Calculated properties

Sr3Al2Ge2 (Immm), (010) surface, 12.0 Å film / r²SCAN+rVV10 / D(E) averaged from about 0.2 eV below to about 0.2 eV above E_F 0.387 states/eV per atom
BaSrAl2 (Cmcm) / r²SCAN / D(E) averaged from about 0.2 eV below to about 0.2 eV above E_F 0.497 states/eV per atom
InSb2Te4 (R-3m), sheet, 2 layers / rev-vdW-DF2 / D(E) averaged from about 0.2 eV below to about 0.2 eV above E_F 0.448 states/eV per atom
RuCoGa2(110) (Fm-3m), 10.3-Å-thick slab / GGA-PBEsol / D(E) averaged from about 0.2 eV below to about 0.2 eV above E_F 0.998 states/eV per atom
IrNiSi(001) (P4/nmm), 11.9-Å-thick slab / r²SCAN+rVV10 / D(E) averaged from about 0.2 eV below to about 0.2 eV above E_F 0.820 states/eV per atom
ScAuIn, slab cut parallel to the (11-20) plane, ~9 Å thick, outermost In replaced by Ga / r²SCAN / D(E) averaged from about 0.2 eV below to about 0.2 eV above E_F 0.897 states/eV per atom
Y3Ag2In(110) (P4/mmm), 5.1-Å-thick slab / HSE03 / D(E) averaged from about 0.2 eV below to about 0.2 eV above E_F 1.197 states/eV per atom
Ni4ZnAl3 (P4/mmm), (110) surface, 6.1 Å film / HSE06 / D(E) averaged from about 0.2 eV below to about 0.2 eV above E_F 0.307 states/eV per atom
Cu5In (Cmmm) / LDA / D(E) averaged from about 0.2 eV below to about 0.2 eV above E_F 0.313 states/eV per atom
In3Sn(111) (Pm-3m), 10.8-Å-thick slab / LDA (remark: doubtful) / D(E) averaged from about 0.2 eV below to about 0.2 eV above E_F 0.553 states/eV per atom
SrRh2Ga2 (P4/nmm), (100) surface, 6.5 Å film / HLE17 / D(E) averaged from about 0.2 eV below to about 0.2 eV above E_F 0.488 states/eV per atom
La2Ni3Si2 (C2/m), (001) surface, 17.8 Å film / WC / D(E) averaged from about 0.2 eV below to about 0.2 eV above E_F 0.729 states/eV per atom
NbSn2S4Se2 (C2/m), two-dimensional structure, 3 layers thick / r²SCAN+D3(BJ) / D(E) averaged from about 0.2 eV below to about 0.2 eV above E_F 0.219 states/eV per atom
Ti2PdCu2Zn2(10-11) (R-3m), 10.8-Å-thick slab / r²SCAN / D(E) averaged from about 0.2 eV below to about 0.2 eV above E_F 0.591 states/eV per atom / degree of spin polarisation around E_F 12.35 % / maximum spin magnetic moment on a single atom 1.283 Bohr magnetons
BaAu3Ge, slab cut parallel to the (100) plane, slab thickness of about 12 Å, surface indexed in the ordered cell / GGA-PBEsol / D(E) averaged from about 0.2 eV below to about 0.2 eV above E_F 0.419 states/eV per atom
Heusler Co2MnGa(110) (Fm-3m), 4.0-Å-thick slab / GGA-PBEsol / D(E) averaged from about 0.2 eV below to about 0.2 eV above E_F 1.200 states/eV per atom / degree of spin polarisation around E_F -29.11 % / maximum spin magnetic moment on a single atom 3.181 Bohr magnetons
TaPd3(0001) (P63/mmc), 11.5-Å-thick slab / r²SCAN / D(E) averaged from about 0.2 eV below to about 0.2 eV above E_F 0.495 states/eV per atom
Fe2Pt2Pd5 (C2/m) / r²SCAN / D(E) averaged from about 0.2 eV below to about 0.2 eV above E_F 0.670 states/eV per atom / degree of spin polarisation around E_F -37.82 % / maximum spin magnetic moment on a single atom 3.407 Bohr magnetons
Y6C2N (C2/m), (010) surface, 3.5 Å film / LDA / D(E) averaged from about 0.2 eV below to about 0.2 eV above E_F 1.099 states/eV per atom
YScPt (P-62m) / HSE06 / D(E) averaged from about 0.2 eV below to about 0.2 eV above E_F 0.812 states/eV per atom
MgY2Ga2(100) (P4/mbm), 14.6-Å-thick slab / vdW-DF3-opt2 / D(E) averaged from about 0.2 eV below to about 0.2 eV above E_F 0.849 states/eV per atom
Hf2TaC2N(11-20) (P3m1), 8.0-Å-thick slab / r²SCAN / D(E) averaged from about 0.2 eV below to about 0.2 eV above E_F 0.365 states/eV per atom
BaCa6(10-10) (R-3), 9.5-Å-thick slab / r²SCAN / D(E) averaged from about 0.2 eV below to about 0.2 eV above E_F 1.534 states/eV per atom
BaMn2Bi2(101) (I4/mmm), 4.3-Å-thick slab / HSEsol (remark: not the ground state) / D(E) averaged from about 0.2 eV below to about 0.2 eV above E_F 0.371 states/eV per atom / degree of spin polarisation around E_F -74.10 % / maximum spin magnetic moment on a single atom 4.519 Bohr magnetons
PdZn5(10-10) (P-62m), 4.1-Å-thick slab / r²SCAN (remark: doubtful) / D(E) averaged from about 0.2 eV below to about 0.2 eV above E_F 0.552 states/eV per atom
RhPt2Zn3(101) (P4/mmm), 11.4-Å-thick slab / vdW-DF3-opt2 / D(E) averaged from about 0.2 eV below to about 0.2 eV above E_F 0.374 states/eV per atom
orthorhombic Cu2GeSe3 (Imm2), (010) surface, 5.8 Å film / GGA-PBEsol / D(E) averaged from about 0.2 eV below to about 0.2 eV above E_F 0.255 states/eV per atom
BaPdInSn2, slab cut parallel to the (100) plane, ca. 10 Å thick, in the ordered crystal's own setting, outermost In sites occupied by Al / LDA / D(E) averaged from about 0.2 eV below to about 0.2 eV above E_F 0.575 states/eV per atom
TaV2Si6(001) (C222), 6.4-Å-thick slab / r²SCAN+SOC / D(E) averaged from about 0.2 eV below to about 0.2 eV above E_F 0.786 states/eV per atom
Ti2Sn, slab cut parallel to the (10-10) plane, ~8 Å thick, outermost Sn replaced by Ga / PBEsol+SOC / D(E) averaged from about 0.2 eV below to about 0.2 eV above E_F 1.266 states/eV per atom / maximum spin magnetic moment on a single atom 0.436 Bohr magnetons / largest magnitude of the atomic orbital moment μ_L 0.009 Bohr magnetons
Ag3ZnIn8, slab cut parallel to the (111) plane, ~11 Å thick, outermost In replaced by Al / HSE06 (remark: doubtful) / D(E) averaged from about 0.2 eV below to about 0.2 eV above E_F 0.319 states/eV per atom
ScRh2Si2 (I4/mmm), (100) surface, 3.9 Å film / r²SCAN / D(E) averaged from about 0.2 eV below to about 0.2 eV above E_F 0.681 states/eV per atom